gaseous MoO2Cl2(thf)⁻, doublet, in loosely held pieces, anion of: dichlorodioxo(tetrahydrofuran)molybdenum | ωB97X-D3(BJ) | Hirshfeld charge of the molybdenum atom 0.67 e | Hirshfeld charge q(Cl) per atom -0.33 e | net Hirshfeld spin population at the Mo site 0.79 | Hirshfeld atomic spin population of each Cl 0.07